Q: What does PBEsol give for a copper dopant on a chromium site in cubic IrCr2 (space group Fd-3m) (1 of 16 replaced)?
A: The substitutional energy is 1.1 eV.

Task: estimate the r²SCAN+rVV10 result for Li substituting for Mg in MgFeBi2O6 (space group R3) (1 in 4) (remark: doubtful: it includes the strain energy of another functional's geometry).
Answer: substitutional energy 2.2 eV

Task: estimate the HSE06 result for a copper dopant on a gold site in tetragonal Zn3Au4Ti (space group P4/mmm) (1 of 16 replaced).
Answer: substitutional energy 0.4 eV

Task: estimate the PBEsol result for Li substituting for Ni in NbIrNiZn (space group I-4m2) (1 in 8).
Answer: substitutional energy 0.5 eV

Q: What does MS-B86bl give for a gold dopant on a rhodium site in cubic RhMnNb6 (space group Pm-3) (1 of 4 replaced) (remark: doubtful: it includes the strain energy of another functional's geometry)?
A: The substitutional energy is 0.4 eV.

Task: estimate the r²SCAN result for Sn substituting for Zr in reidite (ZrSiO4) (space group I41/a) (1 in 8).
Answer: substitutional energy 6.6 eV

Q: What does r²SCAN give for Ta substituting for Mo in wolframite-type MgMoO4 (space group P2/c) (1 in 4)?
A: The substitutional energy is -0.8 eV.

Q: What does HSE06 give for a phosphorus dopant on a tin site in stannite-type SnZnCu2S4 (1 of 4 replaced) (remark: doubtful: it includes the strain energy of another functional's geometry)?
A: The substitutional energy is 2.3 eV.

Task: estimate the rVV10 result for Ge substituting for As in Sb4AsTe7 (space group P-3m1) (1 in 4).
Answer: substitutional energy -0.6 eV

Q: What does PBEsol give for Ag substituting for Cu in CuHfP2 (space group P4/nmm) (1 in 8)?
A: The substitutional energy is 1.0 eV.

Task: estimate the PBEsol result for a gallium dopant on a tin site in tetragonal Sn4AuPd (space group P4/mmm) (1 of 16 replaced).
Answer: substitutional energy 0.0 eV

Task: estimate the r²SCAN+rVV10 result for an aluminum dopant on a germanium site (next to 1 S) in orthorhombic Ge2STe (space group Pmc21) (1 of 16 replaced).
Answer: substitutional energy -0.3 eV